Simulation summary

Q: What does mBJ give for NaO6YZr2 [Fm-3m]?
A: The CBM effective mass is 0.68 m₀.

Q: What does r2SCAN give for Ga7BN8 [Pm]?
A: The CBM effective mass is 0.22 m₀.

Task: estimate the optB88-vdW result for ordered PbTi0.5Hf0.5O3 [Pmm2] (-3% biaxial strain in the (001) plane) (remark: doubtful).
Answer: CBM effective mass 1.14 m₀

Q: What does WC+SOC give for a sheet of MoS2 (+2.4% biaxial strain in its plane)?
A: The CBM effective mass is 0.37 m₀.

Task: estimate the PBE+D3(BJ) result for ordered Zn0.5Cd0.5SnO3 [R3].
Answer: CBM effective mass 0.16 m₀

Q: What does optB88-vdW give for ordered W0.5Mo0.5Se0.25Te1.75 [P3m1] (-2% biaxial strain in the (0001) plane)?
A: The CBM effective mass is 0.66 m₀.

Task: estimate the r2SCAN result for ordered Mg2Hf0.5Ti0.5O4 [C2/m] (remark: doubtful).
Answer: CBM effective mass 2.02 m₀

Task: estimate the r2SCAN result for La2O6SrTi [R32].
Answer: CBM effective mass 1.18 m₀

Q: What does r2SCAN give for HfN4Si2 [Imma] (on the lattice of GeSi2N4)?
A: The CBM effective mass is 0.37 m₀.

Task: estimate the PBE+D4 result for Al2NP [P-6m2].
Answer: CBM effective mass 0.14 m₀

Task: estimate the r2SCAN+D3(BJ) result for MoS4Sn [P-6m2] (remark: doubtful: the gap is so narrow that the bands may be inverted).
Answer: CBM effective mass 0.55 m₀

Task: estimate the PBE result for ordered Sc0.4In0.2Al0.4N [R-3m].
Answer: CBM effective mass 0.42 m₀

Q: What does PBEsol give for Al4N6ScY [Cm]?
A: The CBM effective mass is 0.76 m₀.

Q: What does LDA give for ordered Sn0.25Si0.75O2 [Cmmm]?
A: The CBM effective mass is 0.38 m₀.

Q: What does PBE give for LaNaO6Zr2 [Pmm2] (at 3 GPa)?
A: The CBM effective mass is 0.88 m₀.

Task: estimate the LDA result for MgSe2O5 [C2/c].
Answer: CBM effective mass 1.67 m₀